Simulation summary

- solid Os2(C5Me5)2H4, molecular crystal, space group P2/c, 2 formula units per primitive cell: rev-vdW-DF2 (remark: this method missed its lab check on differences between like compounds; melting and decomposition are ignored; this method overstates metal-organics' vapor pressures, on average over tenfold; a very soft mode may overstate the entropy and pressure; this functional's sublimation energies depend on the pseudopotentials) log10 of the vapor pressure in Pa (25 °C) -6.0, log10 of the vapor pressure in Pa (125 °C) 0.0, log10 of the vapor pressure in Pa (175 °C) 2.0, log10 of the vapor pressure in Pa (225 °C) 3.6, sublimation temperature at a vapor pressure of 1 Torr 451 K